Calculations on a pair made of iron replacing gallium and scandium replacing gallium in wurtzite GaN (P63mc, hexagonal) (charge +1, spin 2, about C1 symmetry, nucleus: Sc with 4 N at 2.04 to 2.13 Å, part of the defect, 3.2 Å from the atom with the most spin) with HSE (remark: transition-metal guests' couplings missed their lab check) yield an isotropic ⁴⁵Sc hyperfine coupling a of 2.20 MHz and an axial ⁴⁵Sc hyperfine coupling b (A∥ = a + 2b) of 0.72 MHz.
With PBEsol on HSE06 geometries, we obtain for Sc on Al's site next to a vacancy of N in wurtzite AlN (P63mc) (charge 0, spin 1/2, about Cs symmetry, nucleus: Sc with 4 N at 2.08 to 2.88 Å, part of the defect and with the most spin) (remark: transition-metal guests' couplings missed their lab check; the orbital term is left out, and may be large) an isotropic ⁴⁵Sc hyperfine coupling a of 3.43 MHz and an axial ⁴⁵Sc hyperfine coupling b (A∥ = a + 2b) of 27.2 MHz.